First-principles data

optB88-vdW//rev-vdW-DF2 predicts that SiH$_3$Cl* dissociation into SiH$_2$Cl* and H* on Si-terminated Mo$_3$Si(110) with 8.9 preadsorbed Cl atoms per nm² (surface cell area 1.35 nm²) (remark: the same calculation in rev-vdW-DF2 missed its lab check on clean surfaces' barriers; the saddle has no imaginary mode on a rigid slab; the layer rearranges into a higher form than its reference, and a lower one may exist; DFT didn't follow the whole path) has an activation energy from the adsorbed reactant of 1.21 eV, a reverse barrier referenced to the products adsorbed separately of 0.33 eV and a transition-state energy relative to the gas-phase reactant of 0.92 eV. TASK predicts that a N_3≡P configuration, P substituting for the dangling-bond Si, near the interface of Si$_3$N$_4$ on the polar Al$_{0.25}$Ga$_{0.75}$N faces (a-Si$_3$N$_4$/Al$_{0.25}$Ga$_{0.75}$N(000$\bar{1}$) N-face, interface 2, 1.0 Å into the a-Si$_3$N$_4$) (remark: one site in one model; a metastable level in HSE06; the same calculation in HSE06 missed its lab check) has a +1/0 CTL relative to the Al$_{0.25}$Ga$_{0.75}$N VBM of 1.28 eV. LAK on r²SCAN geometries gives an O atom (bonded to 3 In and 1 Zn; 3.84 Å from the defect) at interstitial H (charge +1; as a hydroxyl; nearest metals Zn at 2.5 Å, In at 2.5 Å, In at 2.8 Å, In at 2.9 Å and Ga at 2.9 Å) in amorphous indium gallium zinc oxide with an atomic ratio of In:Ga:Zn = 3:1:2 (remark: such values missed their lab check; a learned potential made the glass) a ¹⁷O quadrupolar coupling constant C_Q of 4.43 MHz. r²SCAN on HSE06 geometries gives a Zn substitutional on La (Zn$_{\mathrm{La}}$) in hexagonal lanthanum oxide (charge 0, spin 1/2, about Cs symmetry, nucleus: La with 7 O at 2.34 to 2.79 Å, 2.75 Å from the atom with the most spin, mean of 2 alike) (remark: a lower, rearranged state exists; the isotropic part lacks core polarization) an A$_{iso}$(¹³⁹La) of -17.3 MHz and an anisotropic ¹³⁹La hyperfine coupling constant b (A∥ = a + 2b) of -1.06 MHz.